crystal; system; method; remark; C 1s core-level binding energy (CLBE, from the surface's pre-adsorption vacuum level, aligned to one measured peak) [eV]
TMS-functionalized α-cristobalite SiO₂(101) with 2.4 O-TMS and 2.4 OH per nm²; "C atom (in a molecule with no bond to the surface; bonded to 3 H and N; one of 4 alike) of intact adsorbed Mo(NtBu)2(NMe2)2, surface coverage 0.61 nm⁻²"; r2SCAN ΔSCF on r2SCAN+rVV10 geometries; "its lab check passed, but had no case like this; one of several forms of this termination"; 289.91
Si(100)-(2×1) with every dimer capped by one NH₂ and one H, the NH₂ groups aligned on one side of the row; "C atom (in C4F6; bonded to F and 2 C, and to Si of the surface; one of 2 alike) of reacted hexafluorobutadiene (turned into C4H4F6N2 (with H4N2 from the slab, on Si)), surface coverage 0.85 nm⁻²"; HSE06 ΔSCF on r2SCAN+rVV10 geometries; "its lab check passed, but had no case like this; other products may be lower"; 291.18
hydroxylated monoclinic HfO2(-111), with 2.3 terminal OH and 2.3 bridging OH per nm²; "C atom (in C6H17HfN3; bonded to 2 H, N and Hf) of the adsorbed product of the step O-Hf(NMe2)3* + O → O-Hf(NMe2)2(NMeCH2)* + OH (earlier: Hf(NMe2)4 binds at O-H and loses NMe2 as HNMe2), coverage 0.76 per nm²"; r2SCAN ΔSCF on r2SCAN+rVV10 geometries; "its lab check passed, but had no case like this; the product may have lower forms; less sure, as electrons probably drifted into a level that the hole pulls down; about the mean of a spin-split line"; 289.64